Computed values

Formula & Method & Total energy per atom referenced to the zinc-blende (B3) structure [meV/atom] \\
\hline
B4 MgS & DFT-LDA & -8.79 \\